Calculated properties

Task: estimate the PET-OMAD-S (machine-learned potential) result for Cr2WMoN4 in P3m1, No. 156.
Answer: single-crystal elastic constant C44 211.5 GPa and Poisson's ratio (Voigt–Reuss–Hill average) 0.248

Task: estimate the PBEsol+DMFT result for MoMnCo6 in Amm2, No. 38.
Answer: largest screened d-shell local moment in the paramagnetic phase 2.314 Bohr magnetons, largest equal-time local magnetic moment of any d shell 2.949 Bohr magnetons and quasi-particle mass in units of the bare band mass 2.422

Task: estimate the HSE06 result for a Cl-for-Br substitution (Cl_Br) in cubic CsYbBr3 (1 in every 24 substituted).
Answer: a 5.778 Å, avg. dopant–NN distance (2 neighbors) 2.778 Å and change in cell volume per atom -0.548 %

Task: estimate the HSE06 result for a B-for-N substitution (B_N) (site 2 of 2) in Ti4AuN3 in P6_3/mmc, No. 194 (dopant: B, 5.56%).
Answer: DOS within ~0.4 eV of EF 0.305 states/eV per atom

Task: estimate the mBEEF result for V9Se8 in P1, No. 1.
Answer: DOS within ~0.4 eV of EF 0.605 states/eV per atom

Task: estimate the rev-vdW-DF2 result for a (10-10)-oriented CaPt2In surface in P6_3/mmc, No. 194 (7.9 Å thick) (remark: doubtful: it includes the strain energy of another functional's geometry).
Answer: surface formation energy 1.42 J/m²

Q: What does PET-MAD-S 1.6 (machine-learned potential) give for WMoP2Sb2 in Cm, No. 8?
A: The bulk modulus B0 is 140 GPa.

Q: What does HSE06 give for a (10-10)-cut slab of CrPdP (approximately 11 Å thick, with Mn on the outermost Cr sites)?
A: The magnetic moment is 1.18 μB per atom.

Task: estimate the GW (G0W0@r2SCAN) result for Ta substituting for W in HfWO5 in Cc (1 in 4).
Answer: calculated widest band gap in the vicinity of the Fermi level 2.525 eV and calculated HOMO-LUMO energy gap ΔEHL 1.463 eV

Task: estimate the r2SCAN result for SrGa2Al6 in P4/mmm, No. 123.
Answer: a 4.136 Å and cell parameter along the c axis 9.837 Å

Q: What does r2SCAN give for a (10-10)-cut slab of CoSn (approximately 10 Å thick, with Si on the outermost Sn sites) (remark: doubtful: the cell isn't fully relaxed)?
A: The vacuum work function is 4.59 eV.

Q: What does PBEsol give for a neutral Pd vacancy (V_Pd) in Ba2Sr2Pd in P4/mmm, No. 123 (supercell of 30 atoms)?
A: The DOS within ~0.4 eV of EF is 0.928 states/eV per atom.

Task: estimate the r2SCAN result for a (110)-oriented MnAgAl2 surface in P4/mmm, No. 123 (3.9 Å thick) (remark: doubtful).
Answer: DOS within ~0.2 eV of EF 0.505 states/eV per atom

Q: What does PBEsol give for a (001)-oriented RbAuCdS2 surface in Pcca, No. 54 (3.5 Å thick)?
A: The calculated lowest direct bandgap is 1.578 eV.

Task: estimate the r2SCAN result for Ti2Ta3NbMo10 in Pmmm, No. 47.
Answer: volume 16.2 Å3/atom

Task: estimate the PBEsol result for a (11-20)-oriented TaSnSe2 surface in P6_3/mmc, No. 194 (5.1 Å thick).
Answer: DOS within ~0.2 eV of EF 0.534 states/eV per atom